Compound, System, Theory, Remark, Result
Ru at the Rh(111)/N-terminated wurtzite AlN(000-1) coincidence interface, "substitution at the most open Rh site, coverage one solute per 0.75 nm², 4 and 3 surface cells matched, relative rotation 30°, AlN strained -0.1% and -0.1%", DFT (r2SCAN), "not checked against measurements; an idealized interface, with no sites tried inside the AlN", segregation energy ΔE_seg from a bulk Rh substitutional site (negative if bound) 0.19 eV
Rh (fcc) sigma-3 (112)[1-10] symmetric tilt grain boundary containing Cr, "Rh substitutional site, 3.6 Å off the boundary plane, 1 solute/0.71 nm²", DFT (r2SCAN), this method missed its lab check, segregation energy ΔE_seg from a bulk Rh substitutional site (negative if bound) 0.03 eV
"Mg at the Rh/β-Si3N4 coincidence phase boundary, (111) plane of Rh against (0001) plane of β-Si3N4", "area per solute 1.56 nm², supercell with 25:3 surface cells, rotation angle 30°, in-plane strains in Si3N4 of 2% and 2%", DFT (r2SCAN), "not checked against measurements; an idealized interface, with no sites tried inside the Si3N4", "segregation energy at the most stable site, relative to a substitutional site in bulk Rh (negative = favorable segregation) -0.92 eV"
Pd at the coincidence interface of Rh(111) with Ti-terminated TiN(111), "substituting on the most open Rh site, one solute atom per 1.00 nm², matched at 16:13 surface cells, rotated by 13.9°, TiN strained by -0.4% and -0.4%", DFT (r2SCAN), "not checked against measurements; an idealized interface, with no sites tried inside the TiN", segregation energy ΔE_seg from a bulk Rh substitutional site (negative if bound) -0.13 eV